Relaxed structures from a DFT study of interstitial C at the C core of the Frank partial of vacancy type in SiC (P63mc)

They can include metastable forms and reference structures, such as a clean host or a free molecule. Learned potentials proposed many of the starting structures, and made any amorphous part.

The defect in the dipole's cell (C361Si360), relaxed in r2SCAN:
721
Lattice="15.9459 -19.0004 0.0069 16.0182 19.0004 0.1043 0 0 12.3107" pbc="T T T"
Si 21.263 -10.876 0.047
Si 19.474 -8.429 0.048
C 14.202 -6.489 0.036
C 10.73 -3.716 0.027
C 21.253 -8.989 0.052
C 19.484 -6.542 0.066
Si 15.987 -5.928 0.057
Si 21.239 -5.862 0.07
C 16.041 -4.059 0.087
C 21.258 -3.997 0.088
Si 17.804 -3.436 0.097
Si 12.572 -3.342 0.072
C 17.891 -1.564 0.135
C 12.76 -1.521 0.139
Si 16.154 -0.936 0.138
Si 21.367 -0.913 0.142
C 9 2.891 0.114
C 14.299 3.409 0.14
C 19.495 3.421 0.144
Si 10.749 3.757 0.131
Si 21.25 3.989 0.139
Si 16.037 4.056 0.135
C 10.692 5.611 0.104
Si 7.115 5.751 0.066
C 21.276 5.849 0.1
C 16.012 5.929 0.112
Si 12.461 6.377 0.106
Si 17.772 6.569 0.107
C 7.125 7.659 0.063
C 12.469 8.254 0.088
C 17.768 8.46 0.086
Si 10.66 8.682 0.08
Si 15.992 9.076 0.085
Si 11.071 -0.868 0.165
C 11.142 0.925 0.219
C 16.143 0.929 0.169
Si 14.409 1.549 0.173
Si 19.547 1.551 0.207
C 21.282 0.916 0.293
Si 9.348 1.081 0.286
C 7.188 -1.027 0.413
C 25.26 0.462 1.344
C 8.036 -3.485 1.403
Si 4.448 -2.312 1.444
C 16.774 -16.749 1.492
C 18.611 -14.19 1.538
C 13.23 -14.037 1.508
Si 15.028 -13.485 1.524
C 15.041 -11.567 1.547
C 9.731 -11.103 1.516
Si 13.285 -10.822 1.536
C 13.268 -8.931 1.549
C 7.947 -8.4 1.496
Si 11.517 -8.152 1.53
C 11.528 -6.271 1.54
C 6.159 -5.708 1.475
Si 7.992 -5.326 1.463
C 2.616 -2.903 1.466
Si 24.234 -1.103 1.535
C 4.439 -0.344 1.503
C 30.88 -0.305 1.55
Si 0.771 0.326 1.45
Si 27.183 0.532 1.482
Si 2.655 2.887 1.502
Si 20.396 -13.495 1.556
C 20.396 -11.571 1.576
Si 18.603 -10.986 1.567
C 18.597 -9.089 1.581
C 23.925 -8.743 1.599
Si 16.83 -8.452 1.574
Si 22.119 -8.3 1.595
C 16.848 -6.564 1.594
C 22.12 -6.433 1.606
Si 18.613 -5.933 1.607
Si 13.347 -5.835 1.576
Si 23.867 -5.709 1.597
C 18.654 -4.062 1.632
C 13.412 -3.987 1.614
C 23.847 -3.889 1.594
Si 15.196 -3.419 1.631
Si 20.403 -3.403 1.634
Si 9.846 -3.041 1.56
Si 25.5 -2.977 1.59
C 29.105 -2.934 1.569
C 6.321 2.369 1.57
C 27.363 2.521 1.567
Si 29.183 3.028 1.585
Si 8.041 3.322 1.643
Si 23.878 3.8 1.574
C 8.024 5.228 1.62
C 23.932 5.645 1.586
C 13.374 5.841 1.649
C 18.642 5.93 1.65
Si 25.753 6.001 1.602
Si 9.775 6.1 1.637
Si 15.127 6.536 1.647
Si 20.416 6.505 1.638
C 9.796 7.983 1.621
Si 7.981 8.38 1.603
C 15.123 8.422 1.628
C 20.417 8.386 1.619
Si 23.993 8.714 1.605
Si 13.329 8.94 1.624
Si 18.653 9.069 1.625
C 13.319 10.84 1.605
C 18.636 10.964 1.612
Si 11.51 11.298 1.599
Si 22.194 11.392 1.602
Si 16.854 11.629 1.604
C 11.495 13.213 1.587
C 16.833 13.552 1.589
Si 13.215 14.087 1.581
Si 18.629 14.166 1.583
Si 14.964 16.754 1.562
C 15.305 -1.556 1.677
C 20.502 -1.543 1.675
C 10.075 -1.2 1.71
Si 13.582 -0.92 1.693
Si 18.745 -0.936 1.68
C 13.599 0.924 1.726
C 18.707 0.928 1.736
Si 16.971 1.562 1.71
C 11.685 3.323 1.684
C 16.901 3.438 1.678
C 22.094 3.359 1.682
Si 13.416 3.99 1.676
Si 18.645 4.054 1.678
C 7.606 -0.756 1.78
C 8.933 -0.065 1.835
Si 11.864 1.508 1.762
Si 22.173 1.515 1.871
Si 6.136 0.455 2.004
Si 7.251 -2.566 2.822
Si 24.48 1.276 2.829
C 14.033 -16.69 3.017
Si 15.863 -16.093 3.034
Si 12.38 -13.298 3.049
Si 8.854 -7.875 3.042
C 8.849 -5.991 3.024
Si 5.325 -4.946 3.007
C 5.375 -2.971 2.972
C 1.649 -0.323 3.001
C 28.053 -0.27 3.045
Si 3.454 0.311 3.016
C 3.556 2.26 3.05
C 15.908 -14.168 3.061
Si 17.705 -13.545 3.079
C 17.714 -11.627 3.101
C 12.384 -11.385 3.071
Si 15.94 -10.965 3.091
Si 21.259 -10.871 3.125
Si 10.639 -10.575 3.058
C 15.936 -9.07 3.107
C 21.251 -8.986 3.13
C 10.607 -8.687 3.065
Si 14.18 -8.365 3.095
Si 19.472 -8.427 3.126
Si 24.798 -8.038 3.139
C 14.201 -6.489 3.116
C 19.483 -6.541 3.143
C 24.8 -6.168 3.136
Si 15.987 -5.928 3.136
Si 21.238 -5.862 3.148
Si 10.671 -5.584 3.08
Si 26.521 -5.269 3.133
C 10.724 -3.721 3.115
Si 22.996 -3.315 3.132
C 26.493 -3.34 3.126
Si 28.154 -2.335 3.103
C 23.163 -1.419 3.105
Si 29.948 0.357 3.086
Si 5.359 3.014 3.092
C 24.698 3.093 3.093
Si 26.542 3.325 3.115
C 5.356 4.934 3.105
C 26.6 5.246 3.138
Si 7.11 5.767 3.147
Si 23.075 6.327 3.137
C 7.123 7.668 3.142
C 23.076 8.199 3.144
C 10.662 10.563 3.14
C 21.301 10.836 3.146
C 15.972 10.98 3.146
Si 14.172 11.551 3.141
Si 19.539 11.585 3.141
C 14.142 13.492 3.124
C 19.533 13.512 3.123
Si 15.921 14.186 3.123
C 15.888 16.114 3.107
Si 17.705 16.748 3.103
C 16.04 -4.059 3.167
C 21.258 -3.997 3.165
Si 17.804 -3.436 3.176
Si 12.564 -3.343 3.156
C 17.89 -1.564 3.214
C 12.725 -1.519 3.234
Si 16.152 -0.935 3.219
Si 21.368 -0.913 3.22
C 16.143 0.93 3.249
C 8.977 2.856 3.194
C 14.301 3.409 3.218
C 19.497 3.421 3.221
Si 10.731 3.742 3.212
Si 21.251 3.989 3.217
Si 16.038 4.056 3.213
C 10.684 5.603 3.182
C 21.277 5.849 3.179
C 16.012 5.929 3.189
Si 12.456 6.373 3.184
Si 17.772 6.569 3.186
C 12.467 8.252 3.166
C 17.767 8.46 3.166
Si 10.659 8.682 3.158
Si 21.32 8.949 3.155
Si 15.991 9.076 3.164
Si 11.02 -0.88 3.264
C 11.051 0.911 3.308
Si 14.409 1.55 3.256
Si 19.549 1.551 3.285
C 21.285 0.916 3.371
Si 9.219 0.995 3.373
Si 6.073 0.451 4.385
C 25.26 0.462 4.422
Si 7.981 -5.234 4.527
C 8.016 -3.322 4.454
C 2.618 -2.898 4.532
Si 4.443 -2.28 4.52
Si 0.742 0.328 4.545
C 16.76 -16.746 4.576
C 18.603 -14.181 4.622
C 13.23 -14.036 4.586
Si 15.027 -13.484 4.602
C 15.041 -11.567 4.625
C 9.731 -11.101 4.594
Si 18.6 -10.981 4.647
Si 13.285 -10.822 4.614
C 13.268 -8.93 4.628
C 7.944 -8.397 4.579
Si 11.518 -8.15 4.611
C 11.528 -6.269 4.623
C 6.171 -5.673 4.553
C 29.102 -2.935 4.648
Si 24.234 -1.103 4.613
C 4.337 -0.334 4.555
C 30.864 -0.306 4.637
Si 27.182 0.532 4.561
C 6.275 2.416 4.64
C 27.362 2.521 4.646
Si 2.636 2.898 4.59
Si 14.958 16.754 4.643
Si 20.384 -13.475 4.651
C 20.392 -11.559 4.662
C 18.595 -9.085 4.659
C 23.924 -8.741 4.678
Si 16.828 -8.451 4.652
Si 22.118 -8.299 4.674
C 16.847 -6.564 4.673
C 22.119 -6.433 4.684
Si 18.613 -5.933 4.685
Si 13.347 -5.834 4.656
Si 23.867 -5.709 4.675
C 18.654 -4.062 4.709
C 13.409 -3.985 4.695
C 23.847 -3.889 4.672
Si 15.193 -3.418 4.71
Si 20.404 -3.403 4.712
Si 9.834 -3.017 4.652
Si 25.5 -2.977 4.668
Si 29.182 3.028 4.664
Si 8.021 3.323 4.712
Si 23.878 3.8 4.652
C 8.019 5.23 4.694
C 23.933 5.646 4.665
C 13.372 5.84 4.726
C 18.643 5.93 4.727
Si 25.754 6.002 4.68
Si 9.772 6.101 4.713
Si 15.126 6.536 4.724
Si 20.416 6.507 4.716
C 9.794 7.984 4.698
Si 7.98 8.383 4.682
C 15.122 8.422 4.705
C 20.416 8.388 4.697
Si 23.993 8.717 4.685
Si 13.328 8.94 4.701
Si 18.655 9.077 4.699
C 13.317 10.84 4.682
C 18.641 10.977 4.683
Si 11.509 11.298 4.677
Si 22.204 11.412 4.677
Si 16.857 11.633 4.68
C 11.494 13.213 4.666
C 16.839 13.556 4.663
Si 13.213 14.086 4.659
Si 18.636 14.178 4.658
C 15.297 -1.554 4.754
C 20.504 -1.543 4.752
C 9.961 -1.184 4.818
Si 13.572 -0.917 4.769
Si 18.747 -0.936 4.757
C 13.578 0.926 4.794
C 18.71 0.928 4.813
Si 11.833 1.503 4.828
Si 16.975 1.563 4.786
C 11.683 3.32 4.755
C 16.903 3.439 4.755
C 22.095 3.359 4.76
Si 13.414 3.989 4.75
Si 18.647 4.055 4.755
Si 22.174 1.515 4.949
C 8.744 -0.063 4.992
C 7.255 -0.529 5.489
Si 7.171 -2.482 5.921
Si 24.48 1.275 5.907
C 5.343 -2.988 6.047
C 14.03 -16.69 6.099
Si 15.859 -16.092 6.118
C 15.905 -14.167 6.142
Si 12.38 -13.296 6.128
C 12.383 -11.383 6.149
Si 10.637 -10.569 6.136
C 10.602 -8.678 6.143
Si 8.849 -7.851 6.113
C 8.838 -5.949 6.088
Si 5.316 -4.94 6.084
C 1.66 -0.318 6.085
C 28.05 -0.27 6.127
Si 3.477 0.322 6.084
C 3.551 2.262 6.128
Si 17.702 -13.544 6.162
C 17.713 -11.626 6.182
Si 15.939 -10.964 6.17
Si 21.259 -10.869 6.208
C 15.935 -9.07 6.185
C 21.252 -8.985 6.21
Si 14.179 -8.364 6.174
Si 19.472 -8.426 6.204
Si 24.798 -8.038 6.217
C 14.201 -6.488 6.194
C 19.484 -6.541 6.221
C 24.8 -6.168 6.214
Si 15.986 -5.928 6.213
Si 21.239 -5.862 6.226
Si 10.667 -5.571 6.157
Si 26.52 -5.269 6.211
C 16.04 -4.059 6.244
C 21.259 -3.997 6.243
C 10.719 -3.707 6.195
Si 12.559 -3.337 6.233
Si 22.996 -3.315 6.21
C 26.492 -3.34 6.205
Si 28.153 -2.335 6.182
C 23.164 -1.419 6.183
Si 29.942 0.357 6.171
Si 5.359 2.989 6.163
C 24.698 3.093 6.171
Si 26.542 3.325 6.193
C 5.355 4.926 6.188
C 26.6 5.247 6.216
Si 7.107 5.764 6.225
Si 23.074 6.328 6.215
C 7.122 7.668 6.219
C 23.075 8.201 6.222
C 12.467 8.253 6.243
C 17.768 8.464 6.24
Si 10.658 8.683 6.235
Si 21.321 8.955 6.23
Si 15.991 9.078 6.24
C 10.662 10.564 6.217
C 21.304 10.847 6.218
C 15.973 10.981 6.222
Si 14.173 11.551 6.217
Si 19.539 11.589 6.217
C 14.144 13.493 6.2
C 19.53 13.512 6.199
Si 15.925 14.187 6.198
C 15.893 16.116 6.183
Si 17.712 16.755 6.18
Si 17.804 -3.436 6.253
C 17.891 -1.564 6.289
C 12.706 -1.51 6.304
Si 10.993 -0.871 6.336
Si 16.153 -0.934 6.292
Si 21.369 -0.913 6.297
C 16.143 0.931 6.319
Si 14.408 1.552 6.32
C 8.983 2.867 6.257
C 14.303 3.411 6.29
C 19.498 3.421 6.299
Si 10.735 3.746 6.281
Si 21.252 3.99 6.294
Si 16.039 4.058 6.288
C 10.686 5.606 6.256
C 21.277 5.849 6.256
C 16.013 5.931 6.266
Si 12.457 6.375 6.26
Si 17.772 6.571 6.261
C 11.043 0.918 6.383
C 21.286 0.916 6.449
Si 19.551 1.552 6.362
Si 9.216 1.018 6.454
Si 6.312 0.274 7.345
C 8 -3.298 7.535
C 25.259 0.462 7.501
C 6.168 -5.67 7.629
Si 7.973 -5.213 7.604
C 2.623 -2.898 7.611
Si 4.452 -2.298 7.586
C 4.464 -0.343 7.551
Si 0.759 0.328 7.625
Si 27.181 0.532 7.641
C 16.765 -16.747 7.657
C 18.605 -14.186 7.702
C 13.229 -14.036 7.665
Si 15.026 -13.484 7.682
Si 20.389 -13.485 7.729
C 15.039 -11.566 7.704
C 20.393 -11.565 7.743
C 9.73 -11.099 7.671
Si 18.601 -10.983 7.727
Si 13.284 -10.82 7.692
C 18.597 -9.087 7.738
C 13.266 -8.929 7.705
Si 16.829 -8.451 7.73
C 7.945 -8.388 7.651
Si 11.515 -8.145 7.687
C 16.848 -6.564 7.749
C 11.523 -6.263 7.699
Si 13.344 -5.831 7.732
C 23.847 -3.889 7.75
Si 9.823 -3.003 7.733
Si 25.5 -2.977 7.746
C 29.104 -2.934 7.725
Si 24.234 -1.103 7.691
C 30.873 -0.305 7.718
C 6.331 2.322 7.652
C 27.362 2.521 7.725
Si 2.643 2.891 7.667
Si 29.181 3.028 7.744
Si 23.878 3.8 7.73
C 23.933 5.645 7.741
C 11.495 13.213 7.743
C 16.84 13.556 7.74
Si 13.214 14.087 7.736
Si 18.638 14.176 7.736
Si 14.963 16.755 7.721
C 23.925 -8.743 7.756
Si 22.119 -8.299 7.752
C 22.12 -6.432 7.763
Si 18.614 -5.933 7.762
Si 23.867 -5.709 7.754
C 18.655 -4.062 7.786
C 13.406 -3.983 7.77
Si 15.193 -3.417 7.786
Si 20.404 -3.403 7.789
C 15.3 -1.554 7.824
C 20.504 -1.543 7.829
Si 13.576 -0.914 7.835
Si 18.747 -0.936 7.832
Si 8.038 3.32 7.773
C 11.689 3.327 7.824
C 16.902 3.439 7.831
C 22.094 3.359 7.838
Si 13.419 3.993 7.824
Si 18.646 4.055 7.832
C 8.024 5.228 7.768
C 13.375 5.843 7.802
C 18.643 5.931 7.803
Si 25.753 6.003 7.757
Si 9.776 6.101 7.789
Si 15.128 6.537 7.801
Si 20.416 6.507 7.792
C 9.795 7.984 7.775
Si 7.98 8.38 7.759
C 15.123 8.423 7.781
C 20.416 8.389 7.771
Si 23.993 8.722 7.76
Si 13.329 8.941 7.778
Si 18.655 9.077 7.775
C 13.318 10.841 7.759
C 18.641 10.977 7.758
Si 11.51 11.298 7.754
Si 22.204 11.416 7.754
Si 16.857 11.633 7.757
C 9.974 -1.173 7.905
C 13.593 0.928 7.859
C 18.709 0.928 7.888
Si 11.857 1.512 7.887
Si 16.974 1.563 7.859
Si 22.173 1.515 8.028
C 8.786 -0.051 8.103
C 7.303 -0.54 8.66
Si 7.182 -2.496 9.043
Si 24.478 1.276 8.985
C 5.347 -3.001 9.125
C 1.714 -0.323 9.147
Si 3.563 0.305 9.133
C 14.034 -16.69 9.177
Si 15.864 -16.093 9.196
C 15.907 -14.168 9.22
Si 17.705 -13.548 9.24
Si 12.379 -13.296 9.205
C 12.382 -11.383 9.226
Si 15.939 -10.965 9.248
Si 10.636 -10.57 9.213
C 10.601 -8.679 9.219
Si 8.848 -7.853 9.188
C 8.835 -5.952 9.161
Si 10.664 -5.567 9.236
Si 5.315 -4.951 9.164
C 28.054 -0.27 9.205
Si 29.951 0.357 9.249
C 3.582 2.242 9.194
Si 5.396 2.931 9.207
C 24.697 3.093 9.248
C 5.375 4.889 9.249
C 17.713 -11.629 9.259
Si 21.262 -10.874 9.285
C 15.936 -9.07 9.262
C 21.253 -8.988 9.287
Si 14.18 -8.365 9.25
Si 19.474 -8.428 9.282
Si 24.799 -8.039 9.295
C 14.202 -6.488 9.268
C 19.484 -6.542 9.299
C 24.801 -6.168 9.292
Si 15.987 -5.928 9.289
Si 21.239 -5.862 9.304
Si 26.522 -5.269 9.288
C 16.042 -4.059 9.319
C 21.258 -3.997 9.321
C 10.708 -3.7 9.277
Si 17.805 -3.436 9.329
Si 12.557 -3.336 9.311
Si 22.995 -3.315 9.288
C 26.494 -3.339 9.283
Si 28.156 -2.334 9.26
C 23.163 -1.419 9.261
C 9.005 2.885 9.328
Si 26.541 3.325 9.271
C 26.599 5.247 9.293
C 10.693 5.61 9.333
Si 7.114 5.755 9.299
C 21.276 5.849 9.333
C 16.013 5.93 9.343
Si 23.074 6.327 9.29
Si 12.461 6.377 9.337
Si 17.772 6.569 9.338
C 7.124 7.661 9.296
C 23.075 8.2 9.295
C 12.469 8.255 9.321
C 17.767 8.46 9.315
Si 10.66 8.682 9.312
Si 21.32 8.952 9.305
Si 15.991 9.077 9.316
C 10.663 10.563 9.295
C 21.302 10.841 9.292
C 15.972 10.98 9.298
Si 14.173 11.552 9.294
Si 19.537 11.583 9.295
C 14.144 13.493 9.277
C 19.528 13.506 9.278
Si 15.924 14.188 9.275
C 15.897 16.118 9.259
Si 17.72 16.75 9.256
C 17.893 -1.564 9.365
C 12.734 -1.514 9.374
Si 11.036 -0.863 9.4
Si 16.156 -0.935 9.365
Si 21.367 -0.913 9.375
C 11.105 0.929 9.441
C 16.146 0.93 9.395
Si 14.414 1.552 9.394
Si 19.547 1.551 9.44
C 14.302 3.411 9.368
C 19.496 3.421 9.376
Si 10.748 3.755 9.355
Si 21.251 3.989 9.371
Si 16.039 4.057 9.366
C 21.283 0.916 9.526
Si 9.299 1.06 9.517
Si 6.36 0.25 10.363
C 4.523 -0.375 10.642
C 25.259 0.462 10.578
C 16.781 -16.75 10.73
C 13.229 -14.036 10.741
C 9.73 -11.102 10.748
C 7.944 -8.4 10.725
C 6.162 -5.696 10.707
Si 7.975 -5.246 10.685
C 7.982 -3.331 10.652
C 2.616 -2.907 10.688
Si 4.451 -2.339 10.666
Si 0.794 0.326 10.695
Si 27.182 0.532 10.718
C 6.354 2.304 10.729
Si 2.664 2.88 10.739
C 18.615 -14.196 10.775
Si 15.026 -13.484 10.758
Si 20.403 -13.51 10.799
C 15.039 -11.567 10.781
C 20.399 -11.58 10.815
Si 18.605 -10.989 10.802
Si 13.284 -10.821 10.769
C 18.599 -9.091 10.815
C 13.268 -8.93 10.782
C 23.925 -8.744 10.833
Si 16.831 -8.453 10.807
Si 22.12 -8.3 10.829
Si 11.517 -8.15 10.762
C 16.849 -6.565 10.827
C 22.12 -6.433 10.84
C 11.528 -6.269 10.771
Si 18.614 -5.934 10.84
Si 13.347 -5.834 10.807
Si 23.868 -5.709 10.831
C 13.413 -3.986 10.842
C 23.847 -3.889 10.827
Si 9.814 -2.992 10.822
Si 25.5 -2.977 10.823
C 29.108 -2.933 10.803
Si 24.234 -1.103 10.768
C 30.893 -0.305 10.79
C 27.362 2.522 10.802
Si 29.182 3.029 10.82
Si 23.877 3.8 10.807
C 8.028 5.223 10.846
C 23.932 5.645 10.819
Si 25.753 6.002 10.834
Si 7.981 8.378 10.836
C 20.416 8.385 10.848
Si 23.993 8.715 10.835
C 13.319 10.841 10.837
C 18.635 10.963 10.831
Si 11.511 11.298 10.832
Si 22.201 11.399 10.83
Si 16.854 11.629 10.834
C 11.496 13.213 10.821
C 16.833 13.552 10.816
Si 13.216 14.088 10.814
Si 18.628 14.163 10.814
Si 14.97 16.756 10.797
C 18.654 -4.062 10.864
Si 15.197 -3.418 10.86
Si 20.403 -3.402 10.867
C 15.313 -1.556 10.9
C 20.502 -1.543 10.907
Si 13.593 -0.916 10.911
Si 18.745 -0.936 10.911
C 13.611 0.927 10.939
Si 16.97 1.562 10.94
Si 8.051 3.313 10.851
C 11.69 3.329 10.907
C 16.9 3.438 10.91
C 22.093 3.359 10.915
Si 13.42 3.993 10.904
Si 18.645 4.054 10.911
C 13.376 5.844 10.881
C 18.642 5.93 10.882
Si 9.779 6.099 10.867
Si 15.129 6.537 10.879
Si 20.415 6.505 10.869
C 9.797 7.983 10.853
C 15.124 8.423 10.86
Si 13.33 8.942 10.856
Si 18.653 9.069 10.85
C 10.043 -1.157 10.962
C 18.707 0.928 10.967
Si 11.881 1.515 10.967
C 8.934 0.047 11.109
Si 22.172 1.515 11.105
C 7.568 -0.428 11.525
Si 24.478 1.276 12.062
C 8.849 -5.988 12.234
Si 5.261 -5.027 12.239
C 5.244 -3.131 12.202
Si 7.063 -2.781 12.22
C 1.735 -0.323 12.227
Si 3.605 0.311 12.231
C 14.036 -16.69 12.25
Si 15.868 -16.094 12.267
C 15.909 -14.168 12.294
Si 17.707 -13.55 12.311
Si 12.379 -13.297 12.282
C 17.714 -11.631 12.334
C 12.384 -11.385 12.304
Si 15.94 -10.965 12.324
Si 10.639 -10.575 12.29
C 15.937 -9.071 12.339
C 10.606 -8.687 12.296
Si 14.18 -8.365 12.328
Si 8.854 -7.873 12.262
Si 10.671 -5.581 12.306
Si 28.156 -2.334 12.336
C 23.162 -1.419 12.339
C 28.056 -0.269 12.278
Si 29.954 0.357 12.319
C 3.594 2.241 12.274
Si 5.41 2.905 12.297
C 24.697 3.093 12.326
Si 26.541 3.325 12.348
C 5.381 4.878 12.329
C 15.901 16.118 12.339
Si 17.727 16.751 12.336
Si 24.799 -8.039 12.372
C 24.801 -6.168 12.369
Si 26.522 -5.269 12.366
Si 22.995 -3.315 12.365
C 26.494 -3.339 12.359
C 26.6 5.247 12.371
Si 23.074 6.326 12.369
C 23.076 8.198 12.374
Si 21.319 8.946 12.384
C 10.663 10.563 12.373
C 21.297 10.833 12.372
C 15.973 10.979 12.378
Si 14.174 11.551 12.373
Si 19.519 11.559 12.374
C 14.145 13.493 12.356
C 19.488 13.459 12.358
Si 15.926 14.187 12.355
